r²SCAN run on BaSrBiMgO₆ (F4̄3m) finished: states at the Fermi level = 0.50 per eV per atom
r²SCAN run on WAl₄ (Cm) finished: states at the Fermi level = 0.33 per eV per atom
r²SCAN run on Pr₂Zn₃Ge₆ (Cmcm) finished: states at the Fermi level = 0.20 per eV per atom
r²SCAN run on Ti8C3As2N3 (P-3m1) finished: states at the Fermi level = 0.36 per eV per atom
r²SCAN run on Y₄AgS₂ (Cmcm) finished: states at the Fermi level = 0.47 per eV per atom
r²SCAN run on Y₄C₂BiSb (P6̄m2) finished: states at the Fermi level = 0.29 per eV per atom
r²SCAN run on MgZr₅ (Cmmm) finished: states at the Fermi level = 1.04 per eV per atom
r²SCAN run on Ca₂Fe₂Co₃C₄ (Fmmm) finished: states at the Fermi level = 0.16 per eV per atom
r2SCAN+rVV10 run on Ba4Se3Br (I4/mmm) finished: states at the Fermi level = 0.27 per eV per atom
r²SCAN run on Sr₃In₅ (Cmcm) finished: states at the Fermi level = 0.28 per eV per atom
r²SCAN run on La₂Au₃Al (Pmm2) finished: states at the Fermi level = 0.64 per eV per atom
r²SCAN run on In₈GaSn₆ (R3̄) finished: states at the Fermi level = 0.40 per eV per atom
r²SCAN run on TaMoGaC (P-6m2) finished: states at the Fermi level = 0.38 per eV per atom
r²SCAN run on Ti₂V₄Al₃N₃ (C2/c) finished: states at the Fermi level = 0.42 per eV per atom
r²SCAN run on CaPt₃Ge₂ (C2/m) finished: states at the Fermi level = 0.34 per eV per atom
r²SCAN run on ScZn₂Al (Ama2) finished: states at the Fermi level = 0.40 per eV per atom
r²SCAN run on V2Co3Ga (Cmmm) finished: states at the Fermi level = 0.33 per eV per atom
r²SCAN run on ScCrAl5 (P4/mmm) finished: states at the Fermi level = 0.37 per eV per atom
r²SCAN run on BiCoSe (Pmn21) finished: states at the Fermi level = 0.18 per eV per atom
r²SCAN run on NiZr2Se4 (C2/m) finished: states at the Fermi level = 0.27 per eV per atom
r²SCAN run on Ni₂AuZn₃ (P4/mmm) finished: states at the Fermi level = 0.36 per eV per atom
r²SCAN run on Sc₃PdO (I4/mcm) finished: states at the Fermi level = 0.84 per eV per atom
r²SCAN run on Sc₂Mg₃Cu₄ (P3̄m1) finished: states at the Fermi level = 0.56 per eV per atom
r²SCAN run on Ni₄CdP₃ (Imm2) finished: states at the Fermi level = 0.41 per eV per atom
r²SCAN run on UAs₂ (P4/nmm) finished: states at the Fermi level = 0.46 per eV per atom
r²SCAN run on ZrNbAg₂Ge₄ (P4mm) finished: states at the Fermi level = 0.24 per eV per atom
r²SCAN run on GdOs₂Al₂B (P4/mmm) finished: states at the Fermi level = 0.35 per eV per atom
r²SCAN run on MgCrRu2 (P4/mmm) finished: states at the Fermi level = 0.76 per eV per atom
r²SCAN run on NiPd₃ (Pm3̄m) finished: states at the Fermi level = 1.29 per eV per atom
r²SCAN run on Pd₂CuIn (Pmmn) finished: states at the Fermi level = 0.29 per eV per atom
r²SCAN run on CuAu₃Al₂ (Imma) finished: states at the Fermi level = 0.23 per eV per atom
r²SCAN run on RhPt₆Sn (P4/mmm) finished: states at the Fermi level = 0.97 per eV per atom